DFT results

Calculations on an In atom (with a share of the trapped electrons; neighbours O at 2.11, 2.21, 2.23 and 2.35 Å; nearest metal Zn at 2.58 Å; 2.5 Å from the defect) at interstitial H (charge -1; as a hydroxyl; nearest metals In at 2.5 Å, In at 2.5 Å, In at 2.7 Å, Zn at 2.8 Å and Zn at 2.8 Å) in InGaZnO₄ (amorphous, quench rate = 3 K/ps) with LAK on r²SCAN geometries (remark: such values missed their lab check, which had only other elements; a learned potential made the glass; it may ionize in a larger cell; metals trap two of the electrons, and in HSE06 such forms are almost never as stable as charge +1; includes a lasting rearrangement of the glass) yield a ¹¹⁵In NMR quadrupolar coupling parameter C_Q of -333 MHz and an EFG tensor asymmetry of 0.57. Calculations on an In atom (bonded to 6 O; 3.13 Å from the defect) at an O vacancy holding two H (charge +2; as one H on metal and a hydroxyl; the missing O was bonded to 1 In and 3 Zn; nearest metals In at 2.0 Å, Zn at 2.1 Å, Zn at 2.3 Å, Zn at 2.8 Å and Zn at 3.1 Å) in amorphous oxide with a metal composition of In:Ga:Zn = 3:1:1 with LAK on r²SCAN geometries (remark: such values missed their lab check, which had only other elements; a learned potential made the glass) yield a ¹¹⁵In NMR quadrupolar coupling parameter C_Q of 238 MHz. Calculations on an In atom (neighbours O at 2.10, 2.13, 2.14, 2.28 and 2.37 Å; H at 1.91 Å; nearest metal Ga at 3.04 Å; 1.91 Å from the defect) at an O vacancy holding one H (charge -1; as H on metal; the missing O was bonded to 3 In and 1 Zn; nearest metals In at 2.2 Å, In at 2.2 Å, Zn at 2.3 Å, In at 2.3 Å and Ga at 3.2 Å) in amorphous oxide with a metal composition of In:Ga:Zn = 4:2:3 with r²SCAN (remark: such values missed their lab check, which had only other elements; a learned potential made the glass; it may ionize in a larger cell; metals trap two of the electrons, and in HSE06 such forms are almost never as stable as charge +1) yield a ¹¹⁵In NMR quadrupolar coupling parameter C_Q of 185 MHz and an EFG tensor asymmetry of 0.50. Calculations on an In atom (with a share of the trapped electrons; neighbours O at 2.14, 2.18, 2.18 and 2.35 Å; nearest metal In at 2.80 Å; 4.04 Å from the defect) at interstitial H (charge -1; as a hydroxyl; nearest metals In at 2.6 Å, In at 2.7 Å, Zn at 2.8 Å, Ga at 2.8 Å and Zn at 3.2 Å) in amorphous In-Ga-Zn oxide (In:Ga:Zn = 2:1:1) with LAK on r²SCAN geometries (remark: such values missed their lab check, which had only other elements; a learned potential made the glass; it may ionize in a larger cell; metals trap two of the electrons, and in HSE06 such forms are almost never as stable as charge +1) yield a ¹¹⁵In NMR quadrupolar coupling parameter C_Q of -222 MHz and an EFG tensor asymmetry of 0.72.